Calculated properties

crystal & system & method & remark & net areal density of Ru atoms added per cycle at 100 °C [atoms/nm²] & net areal density of Ru atoms added per cycle at 200 °C [atoms/nm²] \\
\hline
thermal Ru ALD on the Ru(0001) surface with Ru(EtCp)(DMPD) precursor followed by H$_{2}$O co-reactant & doses: 10 Pa for 2 s then 100 Pa for 10 s, with 5 s purges, dmpd: 2,4-dimethylpentadienyl & a mean-field microkinetic model on optB88-vdW//rev-vdW-DF2 (worse than guessing on published processes) & this model missed its lab check; the model has no sink for the precursor's carbon, so any that stays limits growth; no growth of Ru, with solid C favoured; that may be false, as this functional puts deposition too far uphill & 0.00 & 0.00 \\